Simulation summary

crystal; symmetry; method; result
Y2MnF8; C2/m; r²SCAN+U; "electron DOS effective mass 1.0 m₀; effective density of states in the conduction band at 300 K 2.6e+19 cm⁻³; energy offset of the next same-spin conduction band 0.10 eV; hole DOS effective mass 31 m₀; valence band effective density of states N_v at 300 K 4.2e+21 cm⁻³; ΔE to next VB (same spin) 0.03 eV"
Ca2Au4Al5; Fmmm; r²SCAN; "Ca 3d partial density of states at the Fermi level per eV per Ca atom 0.26; Au 5d partial density of states at the Fermi level per eV per Au atom 0.064; Al 3p partial density of states at the Fermi level per eV per Al atom 0.32"